Calculated properties

InB2AlP4 [Amm2, No. 38] was studied in HSE06@PBE, where its theoretical minimum direct band gap equals 1.102 eV.
WMoZn12 [R-3m, No. 166] (biaxially strained by -1.5% in the (0001) plane) was studied in PBE, where its cell volume per atom equals 15.9 Å³/atom.
Within r2SCAN, a 2D sheet of HfS2 is found to have a conduction band minimum below the vacuum level of 5.03 eV.
CuPt-ordered InGaSb2 [R3m] (+2.4% biaxial strain in the (0001) plane) was studied in PBE, where its E_strain equals 9.371 meV/atom and its mean biaxial stress (tension positive) equals 1.855 GPa.
SiGe [Pmma, No. 51] (biaxially strained by +1% in the (010) plane) was studied in MACE-MPA-0 (machine-learned potential), where its cell volume per atom equals 22.0 Å³/atom.
HfZr3C3N [R3m, No. 160] (biaxially strained by -0.8% in the (11-20) plane) was studied in PET-OMat-S (machine-learned potential), where its cell volume per atom equals 12.6 Å³/atom.
CuCoAl2 [P4/mmm, No. 123] was studied in PET-OMat-S (machine-learned potential), where its incompressibility equals 140 GPa.
Within PBEsol, Li2ClI [R-3m, No. 166] is found to have a cell volume per atom of 21.7 Å³/atom.
Sc2GaAl2Sb5 [Cm, No. 8] (50% unlike-species pairs, Cm ordering) was studied in LDA, where its CBM effective mass equals 0.66 m_0.
HgZnS2 [P3m1, No. 156] (biaxially strained by +2% in the (11-20) plane) was studied in PBEsol (remark: doubtful: the gap is so narrow that the bands may be inverted), where its CBM effective mass equals 0.05 m_0.
SnSi7 [P-4m2] was studied in SevenNet-0 (machine-learned potential), where its incompressibility equals 78 GPa.
Within PBEsol, L12 LaSn3 [Pm-3m, No. 221] is found to have an average DOS within approximately ±0.2 eV of the Fermi level of 0.583 states/eV per atom.
Within PBEsol, RuNi3Ge2Si2 [Pm, No. 6] is found to have a shortest Ge nearest-neighbour distance of 2.339 Å and a maximum distance from Ge to its first-shell neighbors of 2.712 Å.
PdPtTe2 [P-3m1, No. 164] ([1-100] axis strained uniaxially by +2.4%) was studied in PBEsol, where its average strain perpendicular to the loading direction equals -0.971 %.
Within PBE, Cd2ZnS2Se [P3m1, No. 156] (+2.25% [0001]/[1-100] shear strain) is found to have a mean NN distance of 2.511 Å, a shortest Zn nearest-neighbour distance of 2.471 Å and a maximum distance from Zn to its first-shell neighbors of 2.480 Å.
MgPd [Pm-3m, No. 221] (same cell size and shape as MgAg) was studied in r2SCAN (remark: without LO-TO splitting), where its top zone-centre optical mode equals 184 cm^-1.
Within r2SCAN, AlBN2 [P3m1] (-1.5% biaxial strain in the (0001) plane) is found to have an E_strain of 7.524 meV/atom and a mean biaxial stress (tension positive) of -9.272 GPa.
Within PBE+D3(BJ), Sn3S5Se [P3m1, No. 156] is found to have a CBM effective mass of 0.37 m_0.
Al6Sb5Bi [P-4m2] was studied in r2SCAN, where its CBM effective mass equals 0.35 m_0.
When unstrained GaSb (zincblende, F-43m) is measured, the band gap is 0.75 eV (300 K, direct). zinc-blende GaSb ([111] axis strained uniaxially by +1.5%) was studied in LDA (remark: doubtful: the gap is so narrow that the bands may be crossed or inverted), where its theoretical minimum direct band gap equals 0.035 eV.
osbornite (TiN) (at 6 GPa) was studied in PBEsol, where its DOS at the Fermi level equals 0.401 states/eV per atom and its mean magnitude of the group velocity on the Fermi surface equals 7.449 10⁵ m/s.
BaAl4Si3 [P4/mmm, No. 123] (same cell size and shape as BaMg4Si3) was studied in PBE, where its mean NN distance equals 2.758 Å and its mean distance d_avg of the 11 nearest atoms from the Al site equals 3.077 Å.
Cd2SeTe [P3m1, No. 156] was studied in PBE, where its lowest zone-centre optic mode frequency (negative when imaginary) equals 29.96 cm^-1.
Au2WS4 [P-42m, No. 111] ([110] axis strained uniaxially by +3%) was studied in PBE+D3(BJ) (remark: doubtful), where its average ε∞ equals 7.210 and its polarization-averaged long-wavelength refractive index equals 2.685.
Within AM05, HfNbCrN3 [P3m1] (+1% uniaxial strain along [0001]) is found to have a magnetization M of 0.37 Bohr magnetons per atom.
Within PBEsol, YInAl2O6 [P-3m1, No. 164] (same cell size and shape as ScInAl2O6) is found to have a CBM effective mass of 0.43 m_0.
BaPbHf2O6 [P4/mmm, No. 123] was studied in MACE-MPA-0 (machine-learned potential), where its elastic tensor component C44 equals 79.88 GPa, its Poisson's ratio (Hill) equals 0.273, its longitudinal sound velocity vl (polycrystalline) equals 5.643 km/s, its polycrystalline shear wave velocity equals 3.154 km/s and its Debye temperature from elastic constants equals 427.4 K.
hcp Co [P63/mmc] (+1.6% biaxial strain in the (0001) plane, other dimensions held) was studied in r2SCAN, where its lowest zone-centre optic mode frequency (negative when imaginary) equals -327.9 cm^-1.
Sn2SSeTe2 [P3m1, No. 156] was studied in PBE+D3(BJ), where its formation energy equals -0.23 eV per atom.
Within RPBE, a 2D sheet of HfZrTiSe6 is found to have an ionization potential (IP) of 5.29 eV.
CdHgS2 [P3m1, No. 156] (biaxially strained by +2.4% in the (10-10) plane) was studied in PBEsol, where its lattice parameter c equals 6.913 Å, its mass per unit volume equals 6.097 g/cm^3, its mean NN distance equals 2.549 Å, its shortest Hg nearest-neighbour distance equals 2.560 Å, its maximum distance from Hg to its first-shell neighbors equals 2.570 Å and its (10-10) out-of-plane strain equals -2.715 %.
Within r2SCAN+rVV10, graphane (CH) [P-3m1, No. 164] is found to have an incompressibility of 86 GPa.